Relaxed structures from a DFT study of the aqueous cleavage of the Sn-O bond of Sn(OH)3-OGa(OH)2(H2O) (a cluster model of an oxide of In, Ga, Zn or Sn, such as IGZO or ITO) by HF; 3 further explicit waters

They can include metastable forms and fragments. Learned potentials proposed many of the starting structures.

An intermediate (1 F, 1 Ga, 14 H, 10 O and 1 Sn atoms, singlet), relaxed in B3LYP-D4 in a continuum of water:
27
pbc="F F F"
O -0.551 -1.843 -3.042
Ga 0.098 -0.871 -1.624
O 1.854 -0.28 -1.344
O -0.34 0.882 -2.652
O -0.99 -0.216 -0.177
Sn -0.62 1.499 1.088
O -2.593 1.759 1.462
O -0.553 2.531 -0.676
O -0.361 0.248 2.675
F 0.007 3.11 2.133
O 1.542 1.117 0.776
O 0.963 -1.983 2.037
O 0.43 -2.558 -0.457
H -0.579 -2.788 -2.836
H 2.144 0.322 -2.046
H 0.696 -2.691 2.642
H -1.183 0.841 -3.131
H -2.998 2.326 0.787
H 0.099 3.249 -0.651
H -1.193 0.115 3.157
H -0.433 1.622 -1.961
H 1.138 -3.132 -0.791
H 1.75 0.565 -0.069
H 1.95 0.645 1.521
H 0.436 -1.18 2.314
H -1.365 -0.937 0.354
H 0.653 -2.355 0.511
